Simulation summary

DFT (PBEsol) gives ordered Al₀.₅In₁.₅O₃ in No. 146 (remark: doubtful) a hole effective mass (harmonic mean over directions) of 3.120 mₑ.